Calculated properties

When monoclinic Ga1 S2 Sb3 Se2 Te2 (Cm) is calculated with SevenNet-0 (machine-learned potential) (remark: doubtful: it includes the strain energy of another functional's geometry), the energy of mixing from Sb3GaSe4Te2 and Sb3GaS4Te2 in the Cm structure is 12.79 meV/atom.

We ran rev-vdW-DF2 on monoclinic Ga1 S3 Sb3 Se1 Te2 (Cm) and found that its energy of mixing from Sb3GaSe4Te2 and Sb3GaS4Te2 in the Cm structure is 11.49 meV/atom.